Crystal; System; Functional; N–H distance for the bond involving the most positive hydrogen atom [angstrom]; ZPVE [kJ mol⁻¹]; Number of atoms coordinated to Fe
aqueous [Fe(C2H4NO2)3]; "distorted octahedral, sextet, ligand bound by 3 amine N and 3 carboxyl O; ligand, in any protonation state: glycinate"; B3LYP-D4/C-PCM with no outer waters; 1.023; 553.3; 6
aqueous [Fe(C2H8N2)3]³⁺; "octahedral, doublet, ligand bound by 6 amine N; ligand, in any protonation state: ethylenediamine"; B3LYP-D4/C-PCM with no outer waters; 1.026; 930.4; 6